Computed values

Task: estimate the transition-state theory on r²SCAN+rVV10 result for MoO2Br2 adsorbed on a full inhibitor layer of bis(dimethylamino)dimethylsilane (bound by SiMe2(NMe2)2 + H* → SiC4H12N* + C2H7N; 2.1 per nm²) on amorphous SiO2 with 4.1 OH/nm² (1.45 nm² cell, gas at 10 Pa) (remark: not checked against measurements; one patch of a glass that a learned potential made; the slab has a lower form; with estimated vibrations).
Answer: lg θeq for molecular adsorption at 400 °C, with no reactions considered -7.8